Computed values

Q: What does r²SCAN+rVV10 give for LiMn$_{2}$O$_{3}$ in C2/c, no. 15 (+3% biaxial strain in the (100) plane) (remark: not the ground state)?
A: The net magnetic moment is 1.50 μB per atom.

Q: What does MACE-MPA-0 (machine-learned potential) give for SnGe3Si2N8 in Pm (-1% uniaxial strain along [100])?
A: The energy relative to the unstrained cell is 0.665 meV/atom and the uniaxial stress, positive in tension is -1.714 GPa.

Q: What does PBEsol give for CuAu-ordered GaP$_{0.5}$As$_{0.5}$ (+0.5% uniaxial strain along [001]) (remark: doubtful)?
A: The static dielectric constant is 14.3.

Task: estimate the PET-MAD-S 1.6 (machine-learned potential) result for MoReS$_{2}$Te$_{2}$ in Imm2, no. 44 (+2% biaxial strain in the (010) plane, other dimensions held).
Answer: energy relative to the unstrained cell 7.684 meV/atom and mean in-plane stress, positive in tension 2.727 GPa

In the lab, CsI (Pm-3m) shows a bulk modulus of 11.9 GPa (B2 (CsCl-type)).
Task: estimate the LDA result for CsCl-type CsI in Pm-3m.
Answer: bulk modulus 17 GPa

Task: estimate the PW91 result for Ba$_{3}$O$_{2}$Se in I4/mmm, no. 139.
Answer: calculated band gap 1.80 eV

Q: What does PBE give for InAl$_{2}$ in Cmcm, no. 63?
A: The volume is 20.9 Å³ per atom.

Q: What does PBEsol give for Cd6S3Se2Te in P2/m?
A: The volume is 22.3 Å³ per atom.

Q: What does MACE-MPA-0 (machine-learned potential) give for HfCrC$_{2}$ in R$\bar{3}$m, no. 166?
A: The volume is 10.2 Å³ per atom.

Q: What does PBE give for orthorhombic PtSi (-3.6% biaxial strain in the (001) plane)?
A: The longest distance from Si to its first shell of neighbours is 2.775 Å and the strain normal to the (001) plane is 3.747 %.

Experiment gives NiSe (NiAs type (β), P63/mmc) at ambient pressure a = 3.661, c = 5.356 Å (293 K, Ni-rich phase boundary, cooled from 550 °C, X-ray powder diffraction). Experiment gives NiSe (hexagonal, P63/mmc) at ambient pressure a density of 7.2 g/cm³ (298 K).
Q: What does PBEsol give for hexagonal NiSe (at 3 GPa)?
A: The lattice constant a is 3.628 Å, the lattice constant c is 5.063 Å, the density is 7.921 g/cm³, the mean distance to the nearest neighbour is 2.447 Å and the mean distance from the Ni site to its 8 nearest neighbours is 2.468 Å.

Task: estimate the PET-MAD-S 1.6 (machine-learned potential) result for Ti4C3N in Pm-3m.
Answer: longitudinal speed of sound in a polycrystal 9.990 km/s, transverse speed of sound in a polycrystal 6.041 km/s and elastic Debye temperature 921.2 K

Q: What does TPSS give for GeSi2N4 in R3m (at 4 GPa)?
A: The hole mass (harmonic mean over directions) is 0.860 m_e.

Q: What does PET-OMat-S (machine-learned potential) give for HfTiB2 in Pmc21?
A: The lowest optical phonon at the zone centre (negative if imaginary) is 136.6 cm⁻¹.

Task: estimate the PBE result for ordered Mg$_{0.25}$Cd$_{0.25}$Zn$_{0.5}$Te in Cm, no. 8 (+0.75% biaxial strain in the (001) plane).
Answer: volume 32.6 Å³ per atom

Task: estimate the PET-MAD-S 1.6+D3(BJ) (machine-learned potential) result for a free-standing 2D crystal of ordered Mo$_{0.5}$W$_{0.5}$S$_{2}$ (+1.5% biaxial strain in its plane) (remark: without LO-TO splitting).
Answer: highest zone-center phonon frequency 417 cm⁻¹